DFT results

Calculations on a (100)-oriented orthorhombic Ta4Ga2C surface (space group Pbam) (3.6 Å thick film) with hybrid DFT (HSE06) yield a work function Φ of 4.10 eV.